Computed values

CaF2-type PtGa₂
functional: r2SCAN meta-GGA
E_form: -0.64 eV atom⁻¹

ordered Ba₀.₅Ca₀.₅Si₂ (space group P2/m, No. 10)
functional: DFT (PBEsol)
remark: doubtful: it includes the strain energy of another functional's geometry
E_form: -0.40 eV atom⁻¹

ZrWSi (space group P-62m)
functional: AM05
remark: doubtful: it includes the strain energy of another functional's geometry
E_form: -0.60 eV atom⁻¹

CdGeAs₂ (cadmium germanium arsenide) (space group Aem2, No. 39)
functional: DFT (PBEsol)
E_form: -0.01 eV atom⁻¹
measured: CdGeAs2 (I-42d): formation enthalpy = -0.168 eV/atom

Sr2RuNbO6 (space group P4/mmm)
functional: DFT (PBE)
remark: doubtful: it includes the strain energy of another functional's geometry
E_form: -2.52 eV atom⁻¹

B-Ta2O5 (space group C2/c)
functional: DFT (PBE)
E_form: -2.80 eV atom⁻¹
measured: Ta2O5 (phase not stated): formation enthalpy = -2100 kJ/mol (298 K)

Hf₂Zr₃SiCN₃ (space group Imm2, No. 44)
functional: PET-MAD-S 1.6 (machine-learned potential)
E_form: -1.38 eV atom⁻¹

Ba₂Au₃Bi₃O₈ (space group R32, No. 155)
functional: DFT (PBE)
E_form: -1.00 eV atom⁻¹